free pair of neutral nickel and yttrium atoms, b = 0 trajectory on the lowest electronic state found, as a function of relative translational energy by scalar-relativistic MP2 (remark: not checked against measurements; far from CCSD(T), as second order isn't enough) => distance of closest approach (at 1 eV) 1.538 Å, distance of closest approach (at 3 eV) 1.492 Å, distance of closest approach (at 10 eV) 1.385 Å
wurtzite-structure GaN with 16.7% of its cation sites occupied by Lu, (0001) layer biaxially strained by +2%, one Ga40Lu8N48 quasirandom cell, no configurational averaging by DFT-LDA (remark: not checked against measurements) => longitudinal sound speed along c at open circuit 6.44 km/s
gas-phase ligand-exchange intermediate (reactants TiBr4 + AlI3, products TiBr3I + AlBrI2), spin multiplicity 1, containing both the breaking and the forming bonds by ωB97X-D3(BJ) => Al-Br distance (bond that the reaction forms) 2.37 Å, Al-Br Mayer bond order (bond that the reaction forms) 0.76
Si(100)-(2×1):H (one H per dimer atom), reaction Si-H* + GaEt3 → Si-GaEt2* + C2H6 (ligand exchange on a hydrogen-ended surface), 1.18 nm² surface cell by r²SCAN+rVV10 (remark: its k-points omit Γ, so the gap may be too wide) => theoretical gap of the thin slab with its surface states (before the step) 1.69 eV, theoretical gap of the thin slab with its surface states (at the transition state) 1.70 eV, theoretical gap of the thin slab with its surface states (after the step, with any gaseous product gone) 1.69 eV
amorphous Al2O3 with 7.2 OH per nm², reaction O-H* + Ru(C6H6)(chd) → O-Ru(chd)(C6H6·H)* (Ru(C6H6)(chd) = (benzene)(1,3-cyclohexadiene)ruthenium), 1.11 nm² cell by r²SCAN+rVV10 (remark: this method missed its lab check on barriers; a lower path may exist; includes a surface proton's move; one patch of a glass that a learned potential made; the slab has a lower form) => activation barrier (from the adsorbed state) 1.98 eV
methylated amorphous SiO2 with 2.8 × 10¹⁴ Si-CH3/cm² and 1.4 × 10¹⁴ OH/cm² (SiOCH model), bis(2,4-dimethylpentadienyl)ruthenium adsorbed on a full inhibitor layer of bis(dimethylamino)dimethylsilane (bound by SiMe2(NMe2)2 + H* → SiC4H12N* + C2H7N; 0.7 per nm²), 1.45 nm² surface unit cell by transition-state theory on ωB97M-V//r²SCAN+rVV10 (remark: not checked against measurements; one patch of a glass that a learned potential made; the slab may have a lower form; with estimated vibrations) => Arrhenius activation energy of molecular desorption (250 °C) 0.72 eV, log10 of the rate constant of molecular desorption in s⁻¹ (150 °C) 10.3, log10 of the rate constant of molecular desorption in s⁻¹ (250 °C) 12.0, log10 of the rate constant of molecular desorption in s⁻¹ (350 °C) 13.1
aluminium (Al) (Fm-3m, cubic), relaxed [111] tensile loading at a fixed hydrostatic pressure of 4 GPa, with the pressurized crystal as the stress and strain reference by r2SCAN meta-GGA (remark: not checked against measurements; in r2SCAN an instability sets in before the peak) => ideal tensile strength (first peak of the true stress) 16.1 GPa, engineering tensile strain at the peak stress 25 %
perovskite BaTiO3, stress-free, space group R3m, pseudocubic axes a ≤ b ≤ c by DFT-LDA (remark: not checked against measurements) => mean bond angle at the anions that join octahedra 174.1 degrees, largest deviation of a cell angle from 90° 0.1 degrees
N occupying the oxygen site in amorphous 3:1:1 In-Ga-Zn oxide, O site, original bond lengths 1.87 Å (Ga) and 2.18, 2.25, 2.30 Å (In), Fermi energy at the CBM, relative to ½N2 and ½O2 by r2SCAN meta-GGA (remark: a learned potential made the glass; not checked against measurements, and a related check on crystals missed; one site in one model) => formation energy (charge +1) 5.88 eV, formation energy (charge -1) 4.23 eV
Ti3AlC(001)/m-HfO2(001)/Ti3AlC(001) MIM structure, O atom (bonded to 2 Hf at 2.00 to 2.03 Å and 1 Ti at 2.15 Å; 2.9 Å from the defect's centre; 2.1 Å into the monoclinic HfO2(001) from the electrode's outer plane) at interstitial N (0.4 Å outside the electrode's outer plane) in a stack by r2SCAN meta-GGA (remark: one small model of the interface; the stack's own moments are left out) => Bader charge of O (ground state) -1.35 e, gain of electrons on the atom with a core hole (in the bands within about 1 eV of the Fermi level) -0.01
elementary step CH3NH2* + * → CH3* + NH2* on tetragonal MoSi2(112) with Si termination by rev-vdW-DF2 (remark: this method missed its lab check) => activation barrier from the adsorbed reactant 1.65 eV, energy of the transition state relative to the gas-phase reactant 0.40 eV
wolfram (W) (Im-3m, cubic), unsupported (110) film with a thickness of 0.67 nm, made, 3 ML, T = 300 K, I ∥ [1-1-1] by PBEsol + non-self-consistent spin-orbit coupling on rescaled r²SCAN geometries (remark: not checked against measurements) => ballistic conductance per width 11.8 G₀/nm, ballistic conductance per cross-sectional area 1.37 ×10¹⁵ S/m², ratio to the bulk's ballistic conductance per area 1.57, ratio to the bulk's conductivity (at the same constant relaxation time) 1.10